Simulation summary

| compound | space group | theory | remark | energy relative to the composition-weighted average of SrCl2 and SrBr2 in their Fm-3m forms [meV per atom] |
|---|---|---|---|---|
| cubic SrBrCl | F-43m | PBEsol+D3(BJ) | doubtful: it includes the strain energy of another functional's geometry | 16.62 |